Within r²SCAN, Hf at the Mo position (next to 6 Mo, 4 Nb and 4 Ti) in Ti2NbMo3 (C2) (substituted fraction x = 1/12) is found to have a density of electronic states g(E) within roughly 0.4 eV on either side of the Fermi level of 0.982 states/eV per atom.
Within PBEsol, Ni at the Au position in Zr3Au (P4/mmm) (substituted fraction x = 1/8) is found to have a density of electronic states g(E) within roughly 0.4 eV on either side of the Fermi level of 0.830 states/eV per atom.
Within r²SCAN+SOC, YWC2 (Pnma) is found to have a density of electronic states g(E) within roughly 0.4 eV on either side of the Fermi level of 0.305 states/eV per atom.
Within LDA, P at the Te position (next to 5 Pb and 1 Sn) in Pb3Sn2HgTe6 (Pm) (substituted fraction x = 1/12) (remark: doubtful: the cells may differ in a second way, such as a distortion that only some of them made, so their differences needn't come from the stated change) is found to have a density of electronic states g(E) within roughly 0.4 eV on either side of the Fermi level of 0.333 states/eV per atom.
Pb at the Al position (site 3 of 3) in HfNi4Al3 (P4/mmm) (substituted fraction x = 1/12) was studied in HSE06, where its density of electronic states g(E) within roughly 0.4 eV on either side of the Fermi level equals 0.370 states/eV per atom.
Ti2IrRh9 (P4/mmm) was studied in OFR2, where its density of electronic states g(E) within roughly 0.4 eV on either side of the Fermi level equals 0.906 states/eV per atom.
Within PBEsol, a neutral missing Pd atom (12-fold site) in Y2Pd6B (P4/mmm) (36-site supercell) is found to have a density of electronic states g(E) within roughly 0.4 eV on either side of the Fermi level of 0.363 states/eV per atom.
Within r²SCAN, F at the C position in CrHfCN (P4/mmm) (substituted fraction x = 1/8) is found to have a density of electronic states g(E) within roughly 0.4 eV on either side of the Fermi level of 0.219 states/eV per atom, a net spin magnetic moment per cell of 0.001 μB and a highest spin moment of any atom of 3.079 μB.
Mg at the Al position in purple gold (AuAl2) (x_Mg = 12.5%) was studied in PBEsol (remark: doubtful), where its density of electronic states g(E) within roughly 0.4 eV on either side of the Fermi level equals 0.372 states/eV per atom.
Within r²SCAN, neutral Sc on the Pd site in Sc4RhPt2Pd (R-3m) (32-site supercell) is found to have a density of electronic states g(E) within roughly 0.4 eV on either side of the Fermi level of 0.720 states/eV per atom.
A neutral missing Al atom in La2Ru2Al (Immm) (35-site supercell) was studied in r²SCAN+rVV10, where its density of electronic states g(E) within roughly 0.4 eV on either side of the Fermi level equals 0.607 states/eV per atom.
Within LAK, Ni at the Pt position (site 4 of 7) in Pt7Cu5 (P4mm) (x_Ni = 14.3%) is found to have a density of electronic states g(E) within roughly 0.4 eV on either side of the Fermi level of 0.776 states/eV per atom, an electron spin polarization in an energy window around EF of -17.42 %, a net spin magnetic moment per cell of 1.682 μB and a highest spin moment of any atom of 0.941 μB.
Within SCAN+rVV10, Nb at the Mo position (next to 8 Mo and 4 Ni) in Mo9PtNiCu (P4mm) (substituted fraction x = 1/36) is found to have a density of electronic states g(E) within roughly 0.4 eV on either side of the Fermi level of 0.736 states/eV per atom.
Within r²SCAN+D3(BJ), Zr3SSe3Te2 (P3m1) is found to have a density of electronic states g(E) within roughly 0.4 eV on either side of the Fermi level of 0.211 states/eV per atom.
Within PBEsol, Zn at the Al position (site 1 of 2) in Ba2Al3 (P-1) (substituted fraction x = 1/18) is found to have a density of electronic states g(E) within roughly 0.4 eV on either side of the Fermi level of 0.635 states/eV per atom.
Sr2Au3Sn4Ge (C222) was studied in r²SCAN+SOC, where its density of electronic states g(E) within roughly 0.4 eV on either side of the Fermi level equals 0.322 states/eV per atom.
Within optB88-vdW, WMoIr3Co3 (P-6m2) is found to have a density of electronic states g(E) within roughly 0.4 eV on either side of the Fermi level of 0.789 states/eV per atom, an electron spin polarization in an energy window around EF of 2.37 % and a highest spin moment of any atom of 0.482 μB.
Pt substituting for Y in CrB-type YSi (Cmcm) (25% Pt) was studied in PBEsol, where its density of electronic states g(E) within roughly 0.4 eV on either side of the Fermi level equals 0.557 states/eV per atom.
Zn at the In position (site 5 of 5) in ordered In2.5Al0.5N2P (P3m1) (x_Zn = 20%) was studied in GAM, where its density of electronic states g(E) within roughly 0.4 eV on either side of the Fermi level equals 0.160 states/eV per atom.
Within BEEF-vdW, Nb4AlSiC2 (P-6m2) is found to have a density of electronic states g(E) within roughly 0.4 eV on either side of the Fermi level of 0.396 states/eV per atom.
Within N12, SrMnSi (P4/nmm) is found to have a density of electronic states g(E) within roughly 0.4 eV on either side of the Fermi level of 0.788 states/eV per atom, an electron spin polarization in an energy window around EF of -18.29 % and a highest spin moment of any atom of 1.897 μB.
cubic rhenium(VI) oxide was studied in GAM, where its density of electronic states g(E) within roughly 0.4 eV on either side of the Fermi level equals 0.250 states/eV per atom.
Hf at the Ca position (next to 3 Ga, 7 In and 3 Pt) in ordered CaPtIn1.5Ga0.5 (Cm) (substituted fraction x = 1/8) was studied in r²SCAN, where its density of electronic states g(E) within roughly 0.4 eV on either side of the Fermi level equals 0.396 states/eV per atom.
Within HSE06, Zr at the Pt position in tetragonal diplatinum silicide (substituted fraction x = 1/16) is found to have a density of electronic states g(E) within roughly 0.4 eV on either side of the Fermi level of 0.331 states/eV per atom.
Within r²SCAN+SOC, Cd at the Si position in ε-FeSi-type nickel monosilicide (substituted fraction x = 1/16) is found to have a density of electronic states g(E) within roughly 0.4 eV on either side of the Fermi level of 0.301 states/eV per atom.
Fe substituting for Ni (8-fold site) in Ni5Si3 (P63/mcm) (1 in 20) was studied in r²SCAN-L, where its density of electronic states g(E) within roughly 0.4 eV on either side of the Fermi level equals 0.392 states/eV per atom.
Neutral In on the Zn site in Au2Zn2In (P4/mbm) (30-site supercell) was studied in PBEsol, where its density of electronic states g(E) within roughly 0.4 eV on either side of the Fermi level equals 0.315 states/eV per atom.
Within r²SCAN+SOC, Zr5Ni2 (P-1) is found to have a density of electronic states g(E) within roughly 0.4 eV on either side of the Fermi level of 1.064 states/eV per atom.
Neutral Mg on the Pt site in Mg2Pt6B (Fm-3m) (36-site supercell) was studied in AM05, where its density of electronic states g(E) within roughly 0.4 eV on either side of the Fermi level equals 0.343 states/eV per atom.
Within r²SCAN, Sr2CaPdAl3Ge2 (Amm2) is found to have a density of electronic states g(E) within roughly 0.4 eV on either side of the Fermi level of 0.391 states/eV per atom, a modulus of rigidity (Hill average) of 40.02 GPa, a VRH Young's modulus of 98.50 GPa, an energy relative to the composition-weighted average of Ca3PdAl3Ge2 and Sr3PdAl3Ge2 in their P-62m forms of 4.674 meV per atom, a Poisson's ratio (Hill) of 0.231 and a longitudinal wave velocity of the polycrystalline aggregate of 5.010 km/s.
Within r²SCAN+rVV10, a neutral Co interstitial in Co2Al2Ge (P-3m1) (30-site supercell) is found to have a density of electronic states g(E) within roughly 0.4 eV on either side of the Fermi level of 0.482 states/eV per atom.
Y5In3 (C2/c) was studied in r²SCAN (remark: doubtful: the average over energy may be far from the value at the Fermi level itself, and can even change the other way), where its density of electronic states g(E) within roughly 0.4 eV on either side of the Fermi level equals 0.797 states/eV per atom.